Simulation summary

According to HSE06 hybrid DFT, BaAl2S4 (I422) has a computed direct band gap of 4.952 eV. As measured, BaAl2S4 (cubic, Pa-3) has a band gap of 4.1 eV.